Simulation summary

Crystal  Symmetry  System  Theory  Total energy with respect to the P-6m2 configuration with 21% unlike-atom pairs [meV/atom]
W4Mo3N7  P-6m2, No. 187  P-6m2 chemical order, 7% hetero-pairs  PET-OMat-S (machine-learned potential)  2.169